At the r²SCAN level, ScMnB$_{3}$C (space group Pbam) shows a shear modulus of 189 GPa and an elastic modulus of 445 GPa. At the r2SCAN+DMFT at 600 K with a fixed double counting, paramagnetic level, Tm$_{3}$ScV$_{4}$Ge$_{4}$ (space group P4mm) (double counting: fixed, bands: r2scan, kelvin: 600) (remark: 4f levels left out; 4f moments left out) shows a charge gap of the paramagnetic DMFT solution of 0.0 eV, an effective mass enhancement from dynamical mean-field theory of 1.50, a DMFT Sommerfeld coefficient C$_{el}$/T per formula unit of 55.5 mJ/(mol K²), a maximum single-axis long-lived local moment of the paramagnetic phase from DMFT of 0.80 μ_B and a largest DMFT instantaneous on-site magnetic moment (z component) of 2.03 μ_B. At the r²SCAN level, Mn2AlC (space group P63/mmc) shows a net magnetic moment μ of 0.00 μB per atom. At the r²SCAN level, Rh3B2 (space group C2/m) (no spin) shows an atomic volume of 10.8 Å³/atom. According to r²SCAN, BaMn$_{3}$Se$_{4}$ (space group Cm) has an E$_{form}$ of -1.28 eV atom⁻¹. According to r²SCAN, PtHfIrO6 (space group Pmn21) has a site magnetic moment (max.) of 0.25 μ_B, a μ_0M_s of 0.00 T, an absolute value of the spin polarization at E$_{F}$ of 0.00 % and a lowest energy among non-FM spin configurations, referenced to FM of -7 meV per magnetic atom. According to the learned potential PET-MAD, at its own relaxed structure and not DFT's, WGa (space group R-3m) has a mean atomic volume of the MLFF-optimized structure of 15.72 Å³/atom, a formation energy ΔE$_{f}$ with structures relaxed and evaluated by a machine-learned interatomic potential of 0.360 eV atom⁻¹ and a MLIP energy above competing phases (MLIP-relaxed structures) of 390 meV atom⁻¹. At the r²SCAN level, WMn$_{2}$B$_{2}$C (space group Cmmm) shows a site magnetic moment (max.) of 1.88 μ_B, a μ_0M_s of 0.00 T, an absolute value of the spin polarization at E$_{F}$ of 0.00 % and a lowest energy among non-FM spin configurations, referenced to FM of -93 meV per magnetic atom. According to r²SCAN, AlB (space group Im-3) has a density of 2.06 g/cm3, an energy above the convex hull of competing phases of 360 meV atom⁻¹, an atomization energy per atom of 4.58 eV atom⁻¹ and a total DOS at the Fermi energy of 0.67 per eV per atom. At the r2SCAN+U level, Li$_{2}$Ni$_{5}$MnO$_{8}$ (space group Immm) shows a bulk modulus of 176 GPa. According to r2SCAN+rVV10, AgBi2Te4 (space group P-1) has an atomic volume of 31.8 Å³/atom. According to r²SCAN, Mn$_{3}$Al$_{2}$ (space group R3) has a site magnetic moment (max.) of 3.56 μ_B, a μ_0M_s of 0.00 T, an absolute value of the spin polarization at E$_{F}$ of 0.00 % and a lowest energy among non-FM spin configurations, referenced to FM of -101 meV per magnetic atom.